* Li$_8$MnO$_6$ (No. 148): r2SCAN ΔE$_f$ -2.06 eV/atom
* vacancy-ordered double perovskite rubidium hexachlorostannate: r2SCAN net spin moment 0.00 μB per atom
* CsMnTiOF$_5$ (No. 74): r2SCAN+U ρ 3.95 g/cc, energy above the convex hull of competing phases 20 meV per atom
* NaLuO$_2$ (No. 166): r2SCAN+rVV10 atomic volume 12.9 Å³/atom
* Sc2Bi (P63/mmc), no spin: r2SCAN atomic volume 23.6 Å³/atom
* enargite-type copper thiophosphate: r2SCANh calculated smallest valence-to-conduction band separation at the same k-point 2.28 eV, ρ 4.22 g/cc, energy above the convex hull of competing phases -95 meV per atom
* OH2BrCl3 (Cm): vdW-DF2 ΔE$_f$ -0.47 eV/atom
* NbAuAl (No. 63): r2SCAN G 88 GPa, Young's modulus 227 GPa
* copper aluminum oxide (No. 131): r2SCAN ΔE$_f$ -2.13 eV/atom
* AgMnCl$_3$ (No. 36): r2SCAN+rVV10 maximum altermagnetic spin splitting 0.17 eV, avg. altermagnetic splitting ΔE$_{avg}$ 0.023 eV, E(lowest non-altermagnetic order) − E(lowest altermagnetic order) 0.7 meV per magnetic atom
* BiSb(BO$_3$)$_2$ (No. 4): HSE06 atomic volume 25.0 Å³/atom
* Ag$_2$MnTeO$_6$ (No. 163): r2SCAN atomic volume 12.7 Å³/atom
* Sr3Ir2O9 (Cm): r2SCAN net spin moment 0.00 μB per atom
* AgCoF$_3$ (No. 167), start: HSE06: spin-polarised G0W0@HSE06 (with PBEsol+U's spin-orbit coupling added) SOC-corrected G₀W₀ bandgap (HSE06 starting point) 4.57 eV, conduction band edge spin splitting (HSE06+G0W0 with SOC) 0.00 eV, E(lowest empty d) − E$_{CBM}$ (G₀W₀/HSE06 + SOC) 3.01 eV
* LuAlSe$_3$ (No. 62): HSE06 calculated E$_g$ 2.99 eV
* Tl$_4$Pb$_3$P$_4$S$_{15}$ (No. 1): r2SCAN calculated smallest valence-to-conduction band separation at the same k-point 2.55 eV
* WTc$_3$N$_4$Cl$_8$ (No. 5): r2SCAN+U+rVV10 ΔE$_f$ -0.55 eV/atom
* strontium iodide (No. 61): HSEsol calculated smallest valence-to-conduction band separation at the same k-point 4.90 eV, ρ 4.65 g/cc; vs experimental value: density = 4549 kg/m³, or 4.549 g/cm³ (298 K)
* MnFeF$_4$ (No. 6): r2SCAN+U (remark: the magnetic order is undecided) net spin moment 0.83 μB per atom
* Gd$_3$Au$_3$Bi$_4$ (No. 220): r2SCAN+rVV10 net spin moment 0.00 μB per atom
* La$_4$IrBr$_5$ (No. 12): r2SCAN+rVV10 atomic volume 33.9 Å³/atom
* Cs$_2$Ag$_2$VS$_4$ (No. 72): r2SCAN+rVV10 (remark: the magnetic order is undecided) maximum on-site magnetic moment 0.94 Bohr magnetons, magnetization 0.05 T, magnitude of the spin polarization at the Fermi level 100 %, energy of the lowest non-ferromagnetic order relative to the ferromagnetic state 2 meV per magnetic atom
* MnZrO$_3$ (No. 161): r2SCAN+U ΔE$_f$ -3.06 eV/atom
* K$_2$V$_2$HCl$_5$ (No. 38): r2SCAN+U+rVV10 atomic volume 22.9 Å³/atom
* Y$_2$BrCl$_2$ (No. 12): HSE06 calculated smallest valence-to-conduction band separation at the same k-point 1.27 eV
* K$_2$C$_3$O$_4$F$_6$ (No. 8): the Bethe-Salpeter equation (on r2SCAN's bands) S$_1$ exciton binding energy (BSE) 3.604 eV, first bright exciton energy above S$_1$ 1699 meV, splitting between the lowest singlet and the first non-dark singlet 1699 meV, first bright exciton's total oscillator strength 0.23 per nm³, first bright exciton's oscillator strength in its most strongly absorbed polarisation 0.7 per nm³, singlet–triplet exchange splitting of the lowest exciton 1120.2 meV
* KNiCrF$_6$ (No. 216), transition: Curie: r2SCAN+U fit to orders, Monte Carlo Curie temperature from energy mapping 100 K
* MgSi(OH)$_6$ (No. 1): r2SCAN atomic volume 7.0 Å³/atom
* CsMn$_4$As$_3$ (No. 123): r2SCAN net spin moment 0.00 μB per atom
* sodium hydroxide (No. 198): PBE ΔE$_f$ -1.28 eV/atom; vs experimental value: NaOH (α, Cmcm): formation enthalpy = -426.6 kJ/mol (298 K)
* YFe$_5$Pt$_4$ (No. 65): r2SCAN net spin moment 1.61 μB per atom
* Cs$_2$TaVBr$_6$ (No. 164): r2SCAN+U calculated smallest valence-to-conduction band separation at the same k-point 1.31 eV